| compound | space group | functional | result |
|---|---|---|---|
| rocksalt germanium monotelluride | - | r2SCAN+rVV10 | occupied Te 5p band centre relative to the VBM -3.28 eV |
| Fr₂PoS₂Sn | C2/m | r2SCAN+rVV10 | occupied S 3p band centre relative to the VBM -2.12 eV |
| As₂K₂S₆Sn | P-3 | r2SCAN+rVV10 | occupied As 4s band centre relative to the VBM -10.26 eV; number of 4p electrons per arsenic atom in filled states 2.8; number of 3p electrons per sulfur atom in filled states 4.6; occupied S 3p band centre relative to the VBM -2.11 eV |
| Bi4MnS7 | C2/m | r2SCAN+rVV10 | occupied S 3p band centre relative to the VBM -2.86 eV |
| BeI₄KTl | P2₁/m | r2SCAN+rVV10 | occupied I 5p band centre relative to the VBM -1.23 eV |
| Ag₂S₂SeZr | C2/m | r2SCAN | occupied S 3p band centre relative to the VBM -2.96 eV |
| Cs₃ScTe₆U₂ | C2/m | r2SCAN+rVV10 | occupied U 5f band centre relative to the VBM -0.21 eV; number of 5s electrons per tellurium atom in filled states 1.7; occupied Te 5s band centre relative to the VBM -11.28 eV; number of 5p electrons per tellurium atom in filled states 4.8; occupied Te 5p band centre relative to the VBM -2.76 eV |
| Br₇Cs₄U | C2/m | r2SCAN+U | occupied Br 4p band centre relative to the VBM -2.84 eV |
| GeSrTe₃ | P2₁/c | r2SCAN+rVV10 | occupied Te 5p band centre relative to the VBM -2.00 eV |
| Bi₂MgTe₄ | R-3m | r2SCAN+rVV10 | occupied Te 5p band centre relative to the VBM -2.28 eV |
| Ag₂Cl₈NbRb | P-1 | r2SCAN+rVV10 | occupied Cl 3p band centre relative to the VBM -3.37 eV |
| AgGa4S7 | Pmn21 | r2SCAN+rVV10 | occupied S 3p band centre relative to the VBM -2.49 eV |
| P₂S₇Tl₂Y | C2/c | r2SCAN+rVV10 | occupied S 3p band centre relative to the VBM -2.26 eV |
| AcKSe₃Sn | P2₁/m | r2SCAN+rVV10 | occupied Sn 5s band centre relative to the VBM -5.94 eV; number of 5p electrons per tin atom in filled states 2.0; number of 4p electrons per selenium atom in filled states 4.7; occupied Se 4p band centre relative to the VBM -1.94 eV |
| CrInNa₂S₄ | P2/m | r2SCAN | occupied S 3p band centre relative to the VBM -2.15 eV |
| Sn₂Te₅ | C2/m | r2SCAN+rVV10 | occupied Te 5p band centre relative to the VBM -3.00 eV |